First-principles data

Crystal  Space group  Theory  Result
rhombohedral KB2SbO6  R-3  r2SCAN  unit-cell edge length a 4.886 angstrom; c 18.23 angstrom; density 3.679 g/cc; average nearest-neighbor distance ⟨dNN⟩ 1.570 angstrom
orthorhombic Ga2STe2  Imm2  r2SCAN  unit-cell edge length a 4.139 angstrom; lattice constant b 12.02 angstrom; c 5.881 angstrom; density 4.845 g/cc; average nearest-neighbor distance ⟨dNN⟩ 2.395 angstrom
rhombohedral CaTlSeCl  R3m  r²SCAN+rVV10  unit-cell edge length a 4.152 angstrom; c 23.52 angstrom; density 5.093 g/cc; average nearest-neighbor distance ⟨dNN⟩ 2.895 angstrom; average distance d_avg from Se to the 6 nearest atoms 2.977 angstrom
rhombohedral Be3ZnS3Se  R3m  r2SCAN  unit-cell edge length a 3.581 angstrom; c 35.47 angstrom; density 3.385 g/cc; average nearest-neighbor distance ⟨dNN⟩ 2.158 angstrom